Simulation summary

Compound  Method  Remark  Energy of the substitutional C above the most stable state of C there [eV]  Energy of the interstitial C above the most stable state of C there [eV]
C diffusion along the Σ11 (113)[1-10] symmetric tilt grain boundary in fcc Rh  GGA-PBEsol  the same calculation in r2SCAN missed its lab check  1.78  0.00